With r2SCAN+rVV10, we obtain for a short-circuited Pt(111)/wurtzite Al$_{0.67}$Sc$_{0.33}$N(0001)/Pt(111) capacitor (8 cation planes thick, ordered alloy with zigzag chains of the rarer cation, fcc Pt strained to fit the film, abrupt single-domain model, with 1 N removed and 1 O added for each outermost cation at its top interface, polarized toward the top interface, at the interface that the polarization points toward) (remark: not checked against measurements) an areal density of Al(film)–Pt(electrode) contacts of 14.5 per nm², a shortest Al(film)–Pt(electrode) distance of 2.33 Å, a mean interfacial bond length between film Al and electrode Pt of 2.49 Å, an areal density of Sc(film)–Pt(electrode) contacts of 10.9 per nm², a shortest Sc(film)–Pt(electrode) distance of 2.61 Å and a mean interfacial bond length between film Sc and electrode Pt of 2.62 Å.